monoclinic SnSSe in C2/m, monoclinic, 2D slab, 1 monolayer by HSE06+D3 -> computed smallest valence-to-conduction band gap at the same k-point 1.833 eV, hole effective mass (harmonic mean over directions) 0.396 m_e
hexagonal NbAu₂ in P6/mmm, hexagonal, In at the Au position, substituted fraction x = 1/18 by r2SCAN+SOC -> density of states within about 0.4 eV of the Fermi energy 0.512 states/eV per atom